Simulation summary

- C in Fd-3m, Te on C's site: HSE06 (remark: this charge state isn't settled) nearest-neighbour distance d_NN of Te (neighbour: C), charge +1 1.89 Å, displacement of Te from the lattice site in charge state +1 0.13 Å, nearest-neighbour distance d_NN of Te (neighbour: C), charge 0 1.91 Å, displacement of Te from the lattice site in charge state 0 0.23 Å, nearest-neighbour distance d_NN of Te (neighbour: C), charge -1 1.98 Å, displacement of Te from the lattice site in charge state -1 0.57 Å